Calculated properties

With optPBE-vdW, we obtain for Ge4C (R3m) (biaxially strained by +3% in the (0001) plane) a density of states within about 0.2 eV of the Fermi level of 0.107 states/eV per atom.

Calculations on MgYIr2Ga2 (P-3m1) with SevenNet-0 (machine-learned potential) yield a volume of 17.8 Å³ per atom.

Calculations on SrCuSn (P63/mmc) with HSE06 hybrid DFT yield a volume of 27.7 Å³ per atom.

Calculations on Ti4MoWC4 (Pm) (biaxially strained by -1.5% in the (001) plane) with PET-MAD-S 1.6 (machine-learned potential) yield a volume of 11.4 Å³ per atom.

With MS0, we obtain for BaAg2GaGe (I4mm) a calculated band gap of 0.00 eV.

With PBEsol+SOC, we obtain for TaNi6Cd (P4/mmm) a density of states within about 0.2 eV of the Fermi level of 0.871 states/eV per atom.

Calculations on Cs4GaI5 (I4) with HSE06 hybrid DFT yield a calculated band gap of 4.00 eV.

With EAM (force field), we obtain for Mo3Co (Pm-3n) a lowest optical phonon at the zone centre (negative if imaginary) of 145.1 cm⁻¹.

With HSE06 hybrid DFT, we obtain for CV2 (P-3m1) a density of states within about 0.2 eV of the Fermi level of 0.317 states/eV per atom.

Calculations on Ti3Sn (Pm-3m) (+1.6% biaxial strain in (001), no Poisson relaxation) with r2SCAN meta-GGA yield a density of states within about 0.2 eV of the Fermi level of 1.289 states/eV per atom, a mean Fermi velocity of 2.075 10⁵ m/s, an energy relative to the unstrained cell of 7.168 meV/atom and a mean in-plane stress, positive in tension of 3.812 GPa.

Calculations on MgPbSi2Sb4 (I-4) with r2SCAN meta-GGA (remark: doubtful: it relaxed to a cell whose proportions differ from the given one's by over 8%) yield a density of states within about 0.2 eV of the Fermi level of 0.119 states/eV per atom.

With GGA-PBEsol, we obtain for ScAuCo4 (F-43m) a bulk modulus of 186 GPa.